compound	symmetry	system	theory	result	observed
WS2, doped with 10^20.7 cm⁻³ Nb, grown at 400 °C with anion share 0	-	-	r2SCAN	log10 of the holes per cm³ 20.70; acceptor level 0.110 eV; supersaturation 0.565 eV	-
Si: silicon with 3 N added, in charge state +1, structure 8815fb	-	-	PBEsol	energy from the start -0.79 eV	-
Ni₂YP₂	P4/nmm	-	GGA-PBEsol	density 6.42 g/cm³; states at Fermi level 0.32 per eV per atom	-
Cu₂ScY	Fm3̄m	-	GGA-PBE	net moment 0.00 μB/atom	-
ZnY₂S₄ thiospinel	-	H at an interstitial site (Hᵢ)	r2SCAN, against HSE06's band edges	defect's deepest level, from the nearer band edge 0.09 eV; defect's donor level, below the conduction-band bottom 0.09 eV; interstitial hydrogen's acceptor level above the valence-band top 1.56 eV	-
ZnCuNi	P4mm	-	r²SCAN	volume 11.6 Å³/atom	-
Pd₂Mg₂Ac	P4/nmm	-	r²SCAN	density 7.12 g/cm³; energy above competing phases 75 meV/atom; cohesive energy 3.64 eV/atom; states at Fermi level 0.53 per eV per atom	-
chalcopyrite InCuTe₂	-	-	r2SCAN+rVV10	energy of formation -0.33 eV/atom	formation enthalpy = -107.1 kJ/mol